DFT results

According to binary-encounter-Bethe (BEB) theory on Hartree-Fock orbitals with an ωB97M-V threshold, gaseous GaMe2(OtBu) (name: (tert-butoxo)dimethylgallium) (remark: not checked against measurements) has a total cross section for ionization by electron impact at 70 eV of 20.5 Å², a total cross section for ionization by electron impact at 100 eV of 20.3 Å², a total cross section for ionization by electron impact at 200 eV of 16.4 Å², a total cross section for ionization by electron impact at 500 eV of 9.89 Å² and a total cross section for ionization by electron impact at 1000 eV of 6.10 Å².
According to binary-encounter-Bethe (BEB) theory on Hartree-Fock orbitals with an ωB97M-V threshold, gaseous TeMe(CF3) (name: methyl(trifluoromethyl)tellurium) (remark: not checked against measurements) has a total cross section for ionization by electron impact at 70 eV of 11.2 Å², a total cross section for ionization by electron impact at 100 eV of 11.2 Å², a total cross section for ionization by electron impact at 200 eV of 9.30 Å², a total cross section for ionization by electron impact at 500 eV of 5.72 Å² and a total cross section for ionization by electron impact at 1000 eV of 3.55 Å².
According to binary-encounter-Bethe (BEB) theory on Hartree-Fock orbitals with an ωB97M-V threshold, gaseous [CuI]2 (name: copper monoiodide dimer) (remark: not checked against measurements; Hartree-Fock's electronic state may differ from DFT's) has a total cross section for ionization by electron impact at 70 eV of 15.3 Å², a total cross section for ionization by electron impact at 100 eV of 14.9 Å², a total cross section for ionization by electron impact at 200 eV of 12.3 Å², a total cross section for ionization by electron impact at 500 eV of 7.89 Å² and a total cross section for ionization by electron impact at 1000 eV of 5.04 Å².
At the binary-encounter-Bethe (BEB) theory on Hartree-Fock orbitals with an ωB97M-V threshold level, gaseous WF5 (name: tungsten pentafluoride) (remark: not checked against measurements; Hartree-Fock's electronic state may differ from DFT's) shows a total cross section for ionization by electron impact at 70 eV of 7.10 Å², a total cross section for ionization by electron impact at 100 eV of 7.87 Å², a total cross section for ionization by electron impact at 200 eV of 7.53 Å², a total cross section for ionization by electron impact at 500 eV of 5.13 Å² and a total cross section for ionization by electron impact at 1000 eV of 3.30 Å².
At the binary-encounter-Bethe (BEB) theory on Hartree-Fock orbitals with an ωB97M-V threshold level, gaseous NbOCl (name: chlorooxoniobium) (remark: not checked against measurements; Hartree-Fock's electronic state may differ from DFT's) shows a total cross section for ionization by electron impact at 70 eV of 9.20 Å², a total cross section for ionization by electron impact at 100 eV of 8.99 Å², a total cross section for ionization by electron impact at 200 eV of 7.22 Å², a total cross section for ionization by electron impact at 500 eV of 4.29 Å² and a total cross section for ionization by electron impact at 1000 eV of 2.61 Å².
According to binary-encounter-Bethe (BEB) theory on Hartree-Fock orbitals with an ωB97M-V threshold, gaseous NHSiMe3 (name: trimethylsilylaminyl radical) (remark: not checked against measurements) has a total cross section for ionization by electron impact at 70 eV of 13.6 Å², a total cross section for ionization by electron impact at 100 eV of 13.2 Å², a total cross section for ionization by electron impact at 200 eV of 10.4 Å², a total cross section for ionization by electron impact at 500 eV of 6.07 Å² and a total cross section for ionization by electron impact at 1000 eV of 3.66 Å².
According to binary-encounter-Bethe (BEB) theory on Hartree-Fock orbitals with an ωB97M-V threshold, gaseous Se(CF3)Cl (name: chloro(trifluoromethyl)selenium) (remark: not checked against measurements) has a total cross section for ionization by electron impact at 70 eV of 10.2 Å², a total cross section for ionization by electron impact at 100 eV of 10.3 Å², a total cross section for ionization by electron impact at 200 eV of 8.69 Å², a total cross section for ionization by electron impact at 500 eV of 5.40 Å² and a total cross section for ionization by electron impact at 1000 eV of 3.36 Å².
According to binary-encounter-Bethe (BEB) theory on Hartree-Fock orbitals with an ωB97M-V threshold, gaseous VBr4 (name: vanadium tetrabromide) (remark: not checked against measurements; its ionization threshold is unsure; Hartree-Fock's electronic state may differ from DFT's) has a total cross section for ionization by electron impact at 70 eV of 17.9 Å², a total cross section for ionization by electron impact at 100 eV of 17.0 Å², a total cross section for ionization by electron impact at 200 eV of 13.0 Å², a total cross section for ionization by electron impact at 500 eV of 7.43 Å² and a total cross section for ionization by electron impact at 1000 eV of 4.46 Å².
At the binary-encounter-Bethe (BEB) theory on Hartree-Fock orbitals with an ωB97M-V threshold level, gaseous SiF2(NHMe) (name: difluoro(methylamido)silicon) (remark: not checked against measurements) shows a total cross section for ionization by electron impact at 70 eV of 8.84 Å², a total cross section for ionization by electron impact at 100 eV of 9.01 Å², a total cross section for ionization by electron impact at 200 eV of 7.65 Å², a total cross section for ionization by electron impact at 500 eV of 4.75 Å² and a total cross section for ionization by electron impact at 1000 eV of 2.95 Å².
According to binary-encounter-Bethe (BEB) theory on Hartree-Fock orbitals with an ωB97M-V threshold, gaseous BMe3(PH3) (name: trimethyl(phosphine)boron) (remark: not checked against measurements) has a total cross section for ionization by electron impact at 70 eV of 15.9 Å², a total cross section for ionization by electron impact at 100 eV of 15.2 Å², a total cross section for ionization by electron impact at 200 eV of 11.7 Å², a total cross section for ionization by electron impact at 500 eV of 6.72 Å² and a total cross section for ionization by electron impact at 1000 eV of 4.03 Å².
At the binary-encounter-Bethe (BEB) theory on Hartree-Fock orbitals with an ωB97M-V threshold level, gaseous CH2FCF2 (name: 1,1,2-trifluoroethyl radical) (remark: not checked against measurements) shows a total cross section for ionization by electron impact at 70 eV of 6.04 Å², a total cross section for ionization by electron impact at 100 eV of 6.51 Å², a total cross section for ionization by electron impact at 200 eV of 5.96 Å², a total cross section for ionization by electron impact at 500 eV of 3.93 Å² and a total cross section for ionization by electron impact at 1000 eV of 2.50 Å².
According to binary-encounter-Bethe (BEB) theory on Hartree-Fock orbitals with an ωB97M-V threshold, gaseous HfF2 (name: hafnium difluoride) (remark: not checked against measurements; Hartree-Fock's electronic state may differ from DFT's; the spin-orbit correction may lower a closed shell slightly too much) has a total cross section for ionization by electron impact at 70 eV of 6.13 Å², a total cross section for ionization by electron impact at 100 eV of 6.13 Å², a total cross section for ionization by electron impact at 200 eV of 5.19 Å², a total cross section for ionization by electron impact at 500 eV of 3.26 Å² and a total cross section for ionization by electron impact at 1000 eV of 2.04 Å².